Simulation summary

| crystal | symmetry | system | theory | result |
|---|---|---|---|---|
| Rh-Ni-Zn-Ga compound RhNiZnGa | F-43m, cubic | ε_biax = +2.4% in the (110) plane | OFR2 | mean density of states in a window of roughly ±0.2 eV centred on EF 0.475 states/eV per atom; average band velocity magnitude at EF 4.701 10⁵ m/s; ΔE vs. the undeformed cell 9.363 meV/atom; average in-plane stress (tensile positive) 5.566 GPa |
| LaPtPd2Ga2 | Cmmm | -3.6% biaxial strain in the (010) plane, other dimensions held | mBEEF | mean density of states in a window of roughly ±0.2 eV centred on EF 0.417 states/eV per atom |